Calculated properties

| Compound | Symmetry | Functional | Calculated band gap [eV] |
|---|---|---|---|
| orthorhombic Pb4Pt2Sb2O13 | Imm2 | DFT (r2SCAN) | 0.5 |